Simulation summary

Ta-Nb-Co compound Ta₅Nb₂Co₆ [R3̄m, #166], (101̄1) surface plane, 4.2 Å film
functional: HSE03
workfunction: 4.14 eV

scandium indium gallium nitride ScInGaN₃ [C2, #5], neutral Sc-on-In antisite (site 1 of 2), 36-atom cell, from the pure elements
functional: PBEsol
formation energy: -4.38 eV

CaZrTi2O7 [C2], neutral O vacancy (site 4 of 4), 33-atom cell
functional: r2SCAN
computed largest spacing between adjacent energy levels near the Fermi level: 3.108 eV
computed HOMO-LUMO energy gap ΔEHL: 0.901 eV

Hf₃VSe₆Te₂ [Pm, #6], nanosheet, 2 layers
functional: HSE06+D3(BJ)
net spin moment: 0.13 μB/atom

PtSeTe [P3m1], (11-20) surface, 3.9 Å film
functional: LDA
workfunction: 4.37 eV

InCr3VTe8 [R3m]
functional: r2SCAN
electronic DOS in a window of about ±0.4 eV centered on the Fermi energy: 0.314 states/eV per atom
spin polarization near the Fermi level: 74.78 %
highest spin magnetic moment among all atomic sites: 3.257 μB

potassium calcium bismuth iodide KCaBiI₆ [P312, #149], (112̄0) surface plane, 7.9 Å film
functional: HSE12s
computed smallest direct gap: 3.085 eV

TaSi₇C₈ [Cm, #8], neutral Si monovacancy (site 6 of 7), 32-atom cell, from the pure elements
functional: vdW-DF-cx
remark: doubtful: it includes the strain energy of another functional's geometry
formation energy: 5.63 eV

Ru-Rh compound RuRh₈ [I4/mmm, #139], (100) surface plane, 12.0 Å film
functional: r2SCAN
average distance from each atom to its closest neighbor: 2.596 Å
distance between the top and bottom atomic planes of the slab: 10.52 Å
minimum interatomic distance: 2.549 Å

BaPb2S3 [P-3m1], neutral Pb vacancy, 24-atom cell, from the pure elements
functional: AM05
remark: doubtful: it includes the strain energy of another functional's geometry
formation energy: 2.92 eV

Ga₄SnSb₂Se [I4̄2m, #121], As-for-Sb substitution, 1 in 10
functional: N12
remark: doubtful: it includes the strain energy of another functional's geometry
substitution energy: -0.32 eV

SrAlSiN3 [P21], neutral Si-on-Al antisite, 48-atom cell, from the pure elements
functional: r2SCAN
formation energy: 3.12 eV

Pd-In compound Pd₇In [I4/mmm, #139], (100) surface plane, 9.8 Å film
functional: r2SCAN
computed bandgap: 0.00 eV

zinc vanadium oxide Zn₂V₃O₈ [C2/m, #12], Sb-for-vanadium substitution (site 1 of 2), 1 in 6
functional: HSE06
a-axis length: 10.52 Å
unit cell dimension b: 5.746 Å
lattice parameter c: 5.042 Å
mean distance between the dopant and its 6 nearest neighbours: 1.973 Å
relative change in volume per atom: 3.069 %

InGa₃P₃Sb [Pmm2, #25], neutral interstitial Ga, 32-atom cell
functional: r2SCAN
max. displacement of host atoms: 0.233 Å

SnSi₃C(010) slab [Imm2, #44], 7.5 Å film
functional: HSE06
remark: doubtful: it includes the strain energy of another functional's geometry
surface energy σ: 1.55 J m-2

Pt2CuS4 [P2/m]
functional: HSE06
computed largest spacing between adjacent energy levels near the Fermi level: 0.957 eV
computed HOMO-LUMO energy gap ΔEHL: 0.957 eV

cesium strontium nitride CsSrN₉ [C2/c, #15], neutral N monovacancy (site 3 of 5), 44-atom cell
functional: r2SCAN
computed largest spacing between adjacent energy levels near the Fermi level: 3.107 eV
computed HOMO-LUMO energy gap ΔEHL: 0.961 eV

Ba2CuN2 [I4/mmm], Rb substituting for Ba, 1 in 10
functional: PBEsol
substitution energy: 2.24 eV

Rb₂PoBr₆ [I4/m, #87], Se-for-Br substitution (3-fold site), 1 in 24
functional: HSE06
computed largest spacing between adjacent energy levels near the Fermi level: 1.738 eV
computed HOMO-LUMO energy gap ΔEHL: 1.738 eV
total spin magnetic moment of the cell: 1 μB
highest spin magnetic moment among all atomic sites: 0.679 μB

δ-GaSe [P63mc], sheet, 2 layers
functional: LDA
EA: 4.06 eV
measured: GaSe (phase not stated): electron affinity = 3.35 eV

zirconium tantalum silicide ZrTa₂Si₂ [P4/mbm, #127], Hf-for-Zr substitution, 1 in 6
functional: MACE-MPA-0 (machine-learned potential)
substitution energy: -0.04 eV

Ca-Sc-Au compound CaScAu₄, (110) slab, about 10 Å thick
functional: vdW-DF
computed bandgap: 0.00 eV

Ca3Ag2F8 [P2/m]
functional: SevenNet-0 (machine-learned potential)
formation energy from the elements: -2.93 eV atom⁻¹